Simulation summary

* tetragonal Li₂BeSiSe₄ (I4̄, tetragonal): PET-OMat-S (machine-learned potential) bulk modulus 40 GPa
* tetragonal VGa₃ (I4/mmm, tetragonal), (100)-oriented surface, 9.2 Å thick layer: DFT-LDA work function 4.60 eV
* orthorhombic Sc₃CoAl₅ (Amm2, orthorhombic), neutral Sc_Al defect (6-fold site), pure-element reservoirs, 36-atom supercell: DFT (r2SCAN) formation energy 0.95 eV
* trigonal HfPt₂S₂Se₄ (P3m1, trigonal), P_S defect (next to 3 Hf), substituted fraction x = 1/8: r2SCAN+D3(BJ) substitution energy 2.45 eV
* CrVMoO7 (P-1), Sn substituting for Cr, 1 in 4: DFT (r2SCAN) net spin moment of the cell 10 μB, largest spin moment on one atom 2.513 μB
* monoclinic HfNb₂Ti₃C₆ (C2/m, monoclinic), Si_C defect (site 2 of 2), substituted fraction x = 1/18: r2SCAN+SOC density of states within about 0.4 eV of the Fermi level 0.276 states/eV per atom
* Zr₃Ta₂C₅, film, in (100) orientation,, around 14 Å thick, {211} surface in the parent cubic setting, substitutional Al on the outermost Ta sites: HISS density of states within about 0.2 eV of the Fermi level 0.258 states/eV per atom
* orthorhombic AlSiP₃ (Pnma, orthorhombic), (100)-oriented surface, 5.9 Å thick layer: SCAN (remark: doubtful: the cells may differ in a second way, such as a distortion that only some of them made, so their differences needn't come from the stated change) computed smallest direct gap 1.626 eV
* Ba2CuO3 (Immm), Re substituting for Cu, 1 in 5: DFT (r2SCAN) lattice constant a 3.804 Å, lattice constant b 4.304 Å, lattice constant c 12.99 Å, mean distance from the doped site to its 4 nearest neighbours 1.879 Å, change in volume per atom 4.189 %
* rhombohedral In₅Te₂Se₂S (R3m, rhombohedral), I_S defect, substituted fraction x = 1/4: PET-OMat-S (machine-learned potential) substitution energy 0.17 eV
* VIrGa, (10-10) film, about 12 Å thick (on the ordered crystal's own axes), with In for the outermost Ga: hybrid DFT (HSE06) density of states within about 0.2 eV of the Fermi level 0.490 states/eV per atom
* monoclinic BaH₂At (Cm, monoclinic), Br_At defect (22-fold site), substituted fraction x = 1/8: hybrid DFT (HSE06) computed widest gap near the Fermi level 3.754 eV, computed gap between filled and empty levels 3.754 eV